| Formula | Symmetry | System | Method | Remark | Result |
|---|---|---|---|---|---|
| tetragonal Rh2Ir2Be3 | I4/mmm, #139 | (001) face | RPBE | - | RPBE energy barrier for dissociative chemisorption of N2(g) 1.30 eV; ΔE‡(N2* dissociation, RPBE) 1.79 eV; RPBE transition-state energy for N2 dissociation 1.30 eV; DFT-RPBE adsorption energy E_ad of molecularly adsorbed N2 -0.49 eV; DFT-RPBE energy of side-by-side N2 dissociation products 1.00 eV |
| orthorhombic LaZnGa | Pnma, #62 | (101) face | RPBE | on (101), nearest to Ga and Zn | RPBE energy barrier for dissociative chemisorption of N2(g) 0.91 eV; ΔE‡(N2* dissociation, RPBE) 1.15 eV; RPBE transition-state energy for N2 dissociation 0.91 eV |
| orthorhombic TbNiSi2 | Cmcm, #63 | (110) face | RPBE | on (110), nearest to Si | RPBE energy barrier for dissociative chemisorption of N2(g) 1.17 eV; ΔE‡(N2* dissociation, RPBE) 1.53 eV; RPBE transition-state energy for N2 dissociation 1.17 eV; DFT-RPBE energy of side-by-side N2 dissociation products -0.42 eV |
| tetragonal LaNiSi | I41md, #109 | (112) face | RPBE | - | RPBE energy barrier for dissociative chemisorption of N2(g) 0.87 eV; ΔE‡(N2* dissociation, RPBE) 1.32 eV; RPBE transition-state energy for N2 dissociation 0.87 eV; DFT-RPBE adsorption energy E_ad of molecularly adsorbed N2 -0.46 eV; DFT-RPBE energy of side-by-side N2 dissociation products -0.81 eV |
| orthorhombic Dy2Ni2Sn | Immm, #71 | (112) face | RPBE | - | RPBE energy barrier for dissociative chemisorption of N2(g) 1.01 eV; ΔE‡(N2* dissociation, RPBE) 1.17 eV; RPBE transition-state energy for N2 dissociation 1.01 eV; DFT-RPBE adsorption energy E_ad of molecularly adsorbed N2 -0.17 eV; DFT-RPBE energy of side-by-side N2 dissociation products -0.31 eV |
| tetragonal YMn2Si2 | I4/mmm, #139 | (001) face | RPBE | on the Y side of (001), nearest to Si | RPBE energy barrier for dissociative chemisorption of N2(g) 0.48 eV; ΔE‡(N2* dissociation, RPBE) 0.76 eV; RPBE transition-state energy for N2 dissociation 0.48 eV; DFT-RPBE energy of side-by-side N2 dissociation products -0.04 eV |
| tetragonal U2NiC2 | I4/mmm, #139 | (110) face | RPBE | on (110), nearest to C and Ni | RPBE energy barrier for dissociative chemisorption of N2(g) 1.07 eV; ΔE‡(N2* dissociation, RPBE) 1.52 eV; RPBE transition-state energy for N2 dissociation 1.07 eV |
| hexagonal LaNiIn | P-62m, #189 | (11-21) face | RPBE | on the LaNi side of (11−21), nearest to Ni | RPBE energy barrier for dissociative chemisorption of N2(g) 0.71 eV; ΔE‡(N2* dissociation, RPBE) 1.15 eV; RPBE transition-state energy for N2 dissociation 0.71 eV; DFT-RPBE energy of side-by-side N2 dissociation products -0.50 eV |